Computed values

1. tetragonal ordered Sn₀.₂₅Ge₀.₅Si₀.₂₅Se₂ (P4̄), neutral vacant Si site (Va_Si), 48-atom host supercell, chemical potentials taken from the elemental phases: HSE06 hybrid DFT defect formation enthalpy ΔHf 4.0 eV
2. tetragonal MgLa₁₄Bi (P4/mmm): HSE06 hybrid DFT density of states within about 0.4 eV of the Fermi energy 1.112 states/eV per atom
3. rhombohedral Zr₂AlC (R3̄m), (112̄0) surface plane, 9.9 Å thick film: DFT (PBEsol) density of states within about 0.2 eV of the Fermi energy 0.691 states/eV per atom
4. tetragonal Ag₂HgBr₄ (I4̄2m), (101) surface plane, 16.1 Å thick film: r2SCAN meta-GGA average nearest-neighbor distance 2.634 Å, film thickness t from the outermost nuclear positions 15.18 Å, smallest interatomic separation 2.570 Å
5. tetragonal Ag₂ZnSiO₄ (I4̄), (100) surface plane, 12.4 Å thick film: MS0 calculated VBM–CBM gap 0.9 eV
6. Sn2PtS6 (C2/m): r2SCAN+rVV10 electron effective mass m* 0.46 m_e
7. orthorhombic RbNa₂Bi (Pmmn), (010) surface plane, 10.8 Å thick film: r2SCAN meta-GGA calculated VBM–CBM gap 0.5 eV
8. Ba2SrS3 (P-3m1), (10-10) surface, 3.8 Å film: HSE06 hybrid DFT surface energy γ 0.7 J m-2
9. orthorhombic AgCuS (Pnma), (100) surface plane, 4.0 Å thick film: BLYP+D3 electron affinity 2.8 eV
10. NaCaClBr2 (Cmcm), (100) surface, 8.2 Å film: r2SCAN meta-GGA average nearest-neighbor distance 2.746 Å, film thickness t from the outermost nuclear positions 6.988 Å, smallest interatomic separation 2.640 Å
11. monoclinic CaP₂O₄H₄ (C2/c), Cl substituting for O (Cl_O) (2-fold site), 1 out of 16: DFT-LDA net spin magnetization integrated over the cell 1 μB, largest local spin magnetic moment μ_spin 0.442 μB
12. monoclinic Sr₃Cu₂Sn₄ (C2/m), (110) surface plane, 8.5 Å thick film: vdW-DF-cx work function Φ 3.2 eV
13. BaPt2As2 (I4/mmm), Ge substituting for As, 1 in 10: r2SCAN meta-GGA substitutional energy 0.2 eV
14. cubic ordered Ba₀.₅Sr₀.₅Mg₂ (F4̄3m): rMS-RPBEl density of states within about 0.4 eV of the Fermi energy 0.802 states/eV per atom
15. cubic CaWF₆ (Fm3̄m), (110) surface plane, 8.9 Å thick film: TM work function Φ 3.2 eV
16. trigonal La₂YO₃ (P3̄m1), (112̄0) surface plane, 10.5 Å thick film: DFT (PBEsol) work function Φ 2.8 eV